Computed values

rev-vdW-DF2 on r2SCAN+rVV10 geometries predicts that the reaction B-O + H2 → B-H + H-O of one molecule with one B-O bond in BSG dielectric containing four boron atoms per 15 silicon atoms (represented by Si30B8O72) (attack on B in one BO3 unit, breaking a representative 1.36 Å bond to the O that bridges 1 B and 1 Si at 149°) (remark: the same calculation in r2SCAN+rVV10 missed its lab check on reaction energies; the glass is a bond-switching model) has a reaction energy (from the free gas and the empty glass, negative if favourable) of 0.93 eV.

r2SCAN molecular dynamics predicts that the recoil ejection of O from the surface of fluorinated bixbyite In2O3(111), with 10.1 F per nm² (kick along the outward normal to the O atom, which has 3 O-In bonds to the surface and lies 1.27 Å below the highest atom, 1.78 nm² cell at 0 K, one trajectory after a recoil of 7.199 eV) has a gain in potential energy (at 5.89 fs) of 0.93 eV, a gain in potential energy (at 12.62 fs) of 3.17 eV, a gain in potential energy (at 19.97 fs) of 4.95 eV, a gain in potential energy (at 32.21 fs) of 5.80 eV, a gain in potential energy (at 47.99 fs) of 6.33 eV and a gain in potential energy (at 68.99 fs) of 6.50 eV.

HSE06 on r2SCAN geometries gives ZnO (P63mc) with Bi on 2.78% of the Zn sites (1.2×10²¹ cm⁻³) (periodic array of neutral dopants, at the undoped r2SCAN lattice, no spin-orbit coupling) (remark: this method missed its lab check) a computed change in the band gap (undoped host with as many electrons in jellium) of -0.136 eV, a rise of the absorption edge (undoped host with as many electrons in jellium) of 1.223 eV, an optical effective mass (undoped host with as many electrons in jellium) of 0.437 m_e and a unscreened plasma energy (undoped host with as many electrons in jellium) of 1.93 eV.

HSE predicts that Y on Ti's site in anatase TiO2 in I41/amd (charge 0, spin 1/2, about C2v symmetry, nucleus: O with 2 Ti at 2.14 Å and 1 Y at 2.33 Å, with the most spin) (remark: a lower, rearranged state exists) has an isotropic ¹⁷O hyperfine coupling a of -48.4 MHz, an axial ¹⁷O hyperfine coupling b (A∥ = a + 2b) of -131 MHz, a quadrupole coupling eQVzz/h of ¹⁷O of -14.7 MHz, a field-gradient asymmetry η of 0.31, a net spin on the atom (in its Voronoi cell) of 0.897 electrons and a net s spin on the atom (in its PAW sphere) of 0.013 electrons.

r2SCAN + T-matrix and Boltzmann transport gives a H-on-Sb substitution in cubic GaSb (charge q = 0, off-site relaxation of H, quasi-interstitial beside the vacant site) (remark: this method missed its lab check; rough, as an atom is too loosely held to be harmonic) a threshold defect concentration (lowering the lattice thermal conductivity at 300 K by 10%) of 1e+18 cm⁻³ and a threshold defect concentration (lowering the lattice thermal conductivity at 300 K by 50%) of 1.8e+19 cm⁻³.

r2SCAN with half a core hole predicts that an O atom (neighbours Ga at 1.85 Å (which has 4 O), Ga at 1.94 Å (4 O), In at 2.14 Å (5 O)) in amorphous 1:4:1 indium-gallium-zinc oxide (melt-quench model no. 6, without defects, 1 eV smearing, energy calibration from the experimental ZnO peak position) (remark: not checked against measurements; a learned potential made the glass) has a peak cross-section of the O K-edge absorption (1st of 4 peaks) of 1.27 Mb, a peak cross-section of the O K-edge absorption (2nd of 4 peaks) of 1.17 Mb, a peak cross-section of the O K-edge absorption (3rd of 4 peaks) of 0.49 Mb and a peak cross-section of the O K-edge absorption (4th of 4 peaks) of 0.49 Mb.

r2SCAN ΔSCF on r2SCAN+rVV10 geometries gives a Cl atom (bonded to Cl) of intact adsorbed Cl2 on pristine (-111) facet of m-HfO2 (adsorption density 0.76 nm⁻²) (remark: not checked against measurements; at best metastable, as a reacted form is lower) an initial-state part of the Cl 2p3/2 shift (relative to Cl bonded to Cl in gaseous Cl2) of 0.04 eV.

r²SCAN predicts that the complex formed by a Si-on-La substitution and a missing O atom in hexagonal La2O3 in P-3m1 (q = +1, 4-fold coordinated O site, host O–La bond lengths 2.37–2.45 Å) has a Bader charge of La (mean over 3 atoms 3.9 Å from the defect's centre) of 2.10 e, a Bader charge of La (mean over 2 atoms 4.0 Å from the defect's centre) of 2.11 e, a Bader charge of O (one atom 4.5 Å from the defect's centre) of -1.40 e and a Bader charge of La (mean over 2 atoms 5.6 Å from the defect's centre) of 2.09 e.

RPBE ΔSCF on r2SCAN+rVV10 geometries gives a C atom (bonded to H, 2 C and Ru, and to W of the surface; one of 2 alike) of intact adsorbed RuCp2 on bare W(110) slab (adsorption density 0.88 nm⁻²) (remark: its lab check passed, but had no case like this; partly dissociated, with a bond stretched by over 18%) a core-level C 1s binding energy (from the Fermi level, calibrated to one measured line) of 284.34 eV.

RPBE gives the complex formed by a missing W atom and H in an interstitial position in 2H-WS2 in P63/mmc (2H structure with measured lattice constants, Cs-symmetric defect in charge state 0) a bond length H-S (at the defect) of 1.361 Å.

r2SCAN-D4/SMD//B3LYP-D4 gives the aqueous oxidation of the Si-Si bond of SiF3-SiH2OH (a cluster model of silicon) by H2O2 (3 further explicit waters, etchant at 1 mol/L, multistep oxidation) (remark: this method missed its lab check; in ωB97M-V/SMD it lies below a neighboring minimum, so is no barrier from that side) a Gibbs energy of the second transition state relative to the separated reactants (H transfer, 25 °C) of 6.4 kJ/mol.

rev-vdW-DF2 predicts that Sc in place of one Al atom 4.0 Å below the Al-terminated Al3Ta(110) surface has a height of Sc above the clean surface's top atoms of -3.91 Å, a displacement of Sc from the lattice site of 0.06 Å, a distance from Sc to the nearest Ta of 2.82 Å, a distance from Sc to the nearest Al of 2.86 Å, a Bader charge of Sc of 1.09 e and a largest displacement of a host atom of 0.22 Å.

rev-vdW-DF2 gives N2H4* dissociation into NH2NH* + H* on the Rh(211) surface at an acac coverage of 1.7 nm⁻² (1.78 nm² cell, acac: acetylacetonate) (remark: this method missed its lab check on clean surfaces' barriers) an activation barrier from the adsorbed reactant of 0.88 eV and a reverse activation barrier from the separately adsorbed products of 1.02 eV.

RPBE//rev-vdW-DF2 predicts that CH* + O* → OH* + C* on the Ir(100) surface has an activation barrier from the separately adsorbed reactants of 1.51 eV.

rev-vdW-DF2 gives the band of the bend of SiH bonded to four Mo (the lower in wavenumber of 2 such; one mode per cell) at the reacting site after the step SiH2Cl* → SiH2* + Cl* (earlier: SiH2Cl2 dissociates at its bond to Cl) on bare Mo(110) (1.1 nm² cell) (remark: such values missed their lab check in r2SCAN+rVV10; the product may have lower forms) a harmonic wavenumber of 435 cm-1.

ωB97M-V//ωB97X-D3(BJ) gives the gas-phase protolysis WH2Cl4 + H2 → WH3Cl3 + HCl (remark: this method missed its lab check on transition metals' reaction enthalpies) a reaction enthalpy at 298 K of 19.5 kJ/mol, a Gibbs energy of reaction at 100 °C and 1 bar of 11.4 kJ/mol, a Gibbs energy of reaction at 200 °C and 1 bar of 9.4 kJ/mol, a Gibbs energy of reaction at 300 °C and 1 bar of 7.7 kJ/mol and a Gibbs energy of reaction at 400 °C and 1 bar of 6.1 kJ/mol.

r2SCAN+rVV10 gives ferroelectric orthorhombic (Pca2_1) Hf0.5Zr0.5O2(001) sandwiched between short-circuited Si-terminated CoSi2(001) electrodes (8 cation planes thick, ordered alloy, fluorite-type CoSi2 strained to fit the film, abrupt single-domain model, polarization counted from cubic fluorite, with 1/2 O added for each outermost cation at its top interface, polarized away from the top interface) (remark: the same calculation in HSE06 missed its lab check; the electrode is strained by up to 5.1%) an electron barrier (interface that the polarization points away from) of 2.57 eV, an electron barrier (interface that the polarization points toward) of 1.69 eV, a hole barrier (interface that the polarization points away from) of 2.02 eV and a hole barrier (interface that the polarization points toward) of 2.89 eV.

HSE gives Pb on Zn's site in wurtzite ZnO in P63mc (net spin 1 μB at charge +1 and 0 μB at charge 0) (remark: such energies were too low in their lab check) a vertical emission energy if radiative (electron capture at charge +1) of 0.32 eV, a vertical photoionization energy (electron release from charge 0) of 1.82 eV, a vertical emission energy if radiative (hole capture at charge 0) of 0.73 eV and a vertical photoionization energy (hole release from charge +1) of 2.22 eV.

LAK ΔSCF on r2SCAN geometries gives a metal with a share of the trapped electrons at interstitial H (charge -1; with two electrons trapped on metals) in amorphous In-Ga-O with In:Ga = 3:1 (remark: not checked against measurements; a learned potential made the glass; some sites may ionize in a larger cell; some sites aren't minima in HSE06; some sites include a lasting rearrangement of the glass; most sites are probably less stable than at charge +1) a scatter (1σ) of the core-level Ga 2p binding-energy shift (over 8 sites where that is Ga) of 0.28 eV.

PBEsol ΔSCF on r2SCAN+rVV10 geometries gives a Mo atom (bonded to 4 N) of intact adsorbed Mo(NtBu)2(NMe2)2 on a-Al2O3 with OH coverage of 7.2 nm⁻² (adsorption density 0.45 nm⁻²) (remark: its lab check passed, but had no case like this; one small patch, and a learned potential made the glass; the surface is metastable, as it has a lower form; its calibration, in a metal, may not carry over; at best metastable, as a reacted form is lower; a bond of the surface opens; less sure for a transition metal in a compound) a core-level Mo 3d5/2 binding energy (from the vacuum level of the adsorbate-free surface, calibrated to one measured line) of 235.50 eV.

r2SCAN on r2SCAN+rVV10 geometries gives the reaction As-As + H2 → As-H + H-As of one molecule with one As-As bond in amorphous phase of As2Se3 (site-averaged over 2 representative bonds) (remark: barely checked against measurements; a learned potential made the glass; probably about 0.2 eV too low, to judge by coupled cluster on molecules; many such bonds gave no path) a transition-state energy (relative to the free gas and the empty glass) of 1.97 eV and an activation barrier (from the molecule's lowest state beside the bond) of 1.76 eV.

GGA-PBEsol predicts that Fe at the coincidence interface of Mo(110) with Ti-terminated TiN(111) (one solute atom per 0.98 nm², matched at 14:13 surface cells, rotated by 0.8°, TiN strained by 0.2% and -2.7%) (remark: the same calculation in r2SCAN missed its lab check; an idealized interface, with no sites tried inside the TiN) has a Rice-Wang change in the work of separation per solute atom (negative if embrittling) (solute on the Mo fracture surface) of -0.18 eV.

r2SCAN+rVV10 gives a surface Si atom (bonded to 4 O, and to N of the adsorbate; 1.2 Å below the adsorbate-free surface's top heavy atom) beside intact adsorbed HfCp(NMe2)3 on amorphous SiO2 with 4.1 F per nm² (coverage 0.69 per nm²) (remark: one small patch, and a learned potential made the glass; the surface is metastable, as it has a lower form) a shortest bond length Si-O of 1.67 Å, a longest bond length Si-O of 1.81 Å and a bond length Si-N (to the adsorbate) of 1.86 Å.

transition-state theory with Eckart tunneling on PW6B95-D3(BJ)//ωB97X-D3(BJ) gives the ligand redistribution InH(CH3)2(g) + SiH4(g) → InH2(CH3)(g) + SiH3CH3(g) (remark: not checked against measurements) a log10 of the rate constant in cm³ molecule⁻¹ s⁻¹ (100 °C, high-pressure limit) of -30.9, a log10 of the rate constant in cm³ molecule⁻¹ s⁻¹ (200 °C, high-pressure limit) of -27.2, a log10 of the rate constant in cm³ molecule⁻¹ s⁻¹ (300 °C, high-pressure limit) of -24.8 and a log10 of the rate constant in cm³ molecule⁻¹ s⁻¹ (400 °C, high-pressure limit) of -23.0.

r²SCAN gives an O atom (bonded to 2 In and 1 Ga; to 3 In and 1 Ga without the defect; 1.68 Å from the defect) at interstitial H (charge -1; as a hydroxyl; nearest metals In at 2.4 Å, In at 2.5 Å, In at 2.7 Å, In at 2.9 Å and Ga at 3.2 Å) in amorphous 10:1:1 indium-gallium-zinc oxide (remark: such values missed their lab check; a learned potential made the glass; it may ionize in a larger cell; metals trap two of the electrons, and in HSE06 such forms are almost never as stable as charge +1; includes a lasting rearrangement of the glass) a quadrupole coupling C_Q of ¹⁷O of 4.35 MHz and a field-gradient asymmetry η of 0.45.

r2SCAN+rVV10 gives the reaction N-Zr(NMe2)3* + NH3 + NH3 → N-Zr(NH2)(NMe2)2* + HNMe2 + NH3 (co-reactant's ligand exchange; following N-H* + Zr(NMe2)4 → N-Zr(NMe2)3* + HNMe2; the grafted Zr is bonded to one NH and one NH2 of the surface) on NH2/NH-terminated β-Si3N4(0001) (6.0 and 6.0 nm⁻², respectively) (periodic cell with a 1.50 nm² cross section) a highest occupied level of the slab (before the step, relative to vacuum) of -4.28 eV, a lowest unoccupied level of the slab (before the step, relative to vacuum) of -1.00 eV and a change in the cell's outward dipole (at the transition state, from the surface before the step) of 0.58 e Å.

HSE predicts that the complex formed by antisite As on the Ga sublattice and a missing Ga atom in zinc-blende GaAs in F-43m (charge 0, spin 1/2, about C1 symmetry, nucleus: As with 4 Ga at 2.45 to 2.47 Å, 4.05 Å from the atom with the most spin) (remark: probably depends on the cell's size; rough, as it's sensitive to the k-mesh) has a quadrupole coupling eQVzz/h of ⁷⁵As of 9.98 MHz and a field-gradient asymmetry η of 0.49.

HSE06 on r2SCAN geometries predicts that an O atom (bonded to 3 Ga; 3.01 Å from the defect) at interstitial H (charge -1; as a hydroxyl; nearest metals Zn at 2.6 Å, Ga at 2.6 Å, Zn at 2.7 Å, Zn at 2.8 Å and Ga at 2.9 Å) in amorphous Ga-Zn-O with Ga:Zn = 1:1 (remark: such values missed their lab check; a learned potential made the glass; metals trap two of the electrons) has a quadrupole coupling C_Q of ¹⁷O of 5.66 MHz.

r²SCAN gives Pt in Fm-3m (in tension along [111], other stresses relaxed) (remark: a lower, probably false magnetic state was set aside; past the first instability in r2SCAN) a shortest Pt-Pt distance (among the unstrained crystal's neighbours, at the highest stress) of 2.66 Å and a longest Pt-Pt distance (among the unstrained crystal's neighbours, at the highest stress) of 3.23 Å.

ωB97M-V//ωB97X-D3(BJ) gives the gas-phase ion-pair formation e⁻ + MgH(NEt2) → Mg(NEt2)⁺ (rearranged) + H⁻ + e⁻ (remark: not checked against measurements) a thermochemical threshold energy at 0 K of 8.84 eV.

HSE predicts that an O vacancy near the polar 4H-SiC/SiO2 interfaces (model 3) (4H-SiC(000-1)/a-SiO2, C face, interface 2, 4.4 Å into a-SiO2, site coordinated by 2 Si) (remark: one site in one model; one charge is only metastable; this method missed its lab check) has a transition level above valence band of 4H-SiC (+2/0) of -0.45 eV, a transition level below conduction band of 4H-SiC (+2/0) of 3.58 eV, a transition level above valence band of amorphous SiO2 (+2/0) of 2.07 eV, a transition level below conduction band of amorphous SiO2 (+2/0) of 5.40 eV, a transition level above valence band of 4H-SiC (+1/0) of -1.47 eV and a transition level below conduction band of 4H-SiC (+1/0) of 4.61 eV.

RPBE on r2SCAN geometries predicts that a Pt-on-Ta substitution in tetragonal Ta4N5 in I4/m (remark: not checked against measurements) has a solution energy (against bulk Pt and bulk Ta) of 4.98 eV.